crystal	system	functional	remark	ETS − E(separated reactants) [eV]	activation barrier from the adsorbed state [eV]	inhibitor-induced shift in transition-state energy (inhibited minus uninhibited surface, each at its best site) [eV]	ΔE_rxn (separated reactants → adsorbed products) [eV]	overall energy change of reaction from isolated reactants to isolated products [eV]
amorphous SiO2 with 4.1 OH per nm²	reaction O-H* + HfCp(NMe2)3 → O-Hf(C5H5)(NMe2)2* + HNMe2 (HfCp(NMe2)3 = (cyclopentadienyl)tris(dimethylamido)hafnium) at a full inhibitor layer of pivalic acid (bound by tBuCOOH + OH* → C5H9O2* + H2O; 2.8 per nm²), 1.45 nm² cell	optB88-vdW//r2SCAN+rVV10	not checked against measurements; a spectator ligand has slipped on or left its metal; one patch of a glass that a learned potential made; the slab has a lower form	0.05	1.32	1.95	-0.12	-0.32